With r2SCAN+rVV10, we obtain for a shorted capacitor of tetragonal (P4mm) KNbO3 (001) between Rh(001) electrodes (16 cation planes thick, ending in NbO2 below and KO above, fcc Rh strained to fit the film, abrupt single-domain model, polarized toward the top interface, reached by spontaneous reversal from the opposite polarity, planes counted from the interface that the polarization points away from) (remark: not checked against measurements) a mean cation Bader charge in cation plane 13 of 2.84 e, a mean cation Bader charge in cation plane 14 of 0.83 e, a mean cation Bader charge in cation plane 15 of 2.81 e and a mean cation Bader charge in cation plane 16 of 0.78 e.